Au1 Bi3 Zr5 [P6_3/mcm] / r2SCAN / interband ε2 (0.5 eV) 65 / interband ε2 (0.75 eV) 44 / interband ε2 (1 eV) 37 / interband ε2 (1.25 eV) 28 / interband ε2 (1.5 eV) 22 / interband ε2 (2 eV) 17